DFT results

When Hf₂WCr₂Mo in #12 is calculated with r2SCAN, the mean distance between the hafnium site and the 16 closest atoms is 3.067 Å.